With r2SCAN, we obtain for an In atom (bonded to 6 O; 3.88 Å from the defect) at interstitial H (charge +1; as a hydroxyl; nearest metals Zn at 2.5 Å, Zn at 2.6 Å, Zn at 2.6 Å, In at 2.7 Å and In at 3.2 Å) in amorphous InGaZnO4 with a low mass density of 5.24 g cm⁻³ (remark: such values missed their lab check, which had only other elements; a learned potential made the glass; includes a lasting rearrangement of the glass) an indium-115 quadrupolar coupling C_Q of 295 MHz and a quadrupole asymmetry parameter η of 0.54.